Calculated properties

intermetallic ZrPtIn (P-62c, #190) was studied in DFT (r2SCAN), where its number of 5p electrons per indium atom in filled states equals 2.4 and its occupied In 5p band center relative to the Fermi level equals -3.10 eV.